DFT results

zinc-blende gallium arsenide, interstitial H atom neighboring substitutional N on the As site, net magnetization 1 μB (q = 0), 0 μB (q = -1), metastable geometry for q = 0 by HSE06 => mass-weighted displacement ΔQ between the charge states (0/-1) 11.35 amu^½ Å, largest displacement of an atom between the charge states (0/-1) 1.15 Å
LiNbO3-type lithium tantalate, interstitial Ag atom by r2SCAN with HSE06 band edges (remark: a lower state may be missing; less sure for a partly filled d or f shell; an unsure finite-size correction; a charge may not be stable; the host's gap is unsure; the guest may have taken a host atom's site) => transition level above valence band (+4/+3) 1.14 eV, transition level below conduction band (+4/+3) 4.30 eV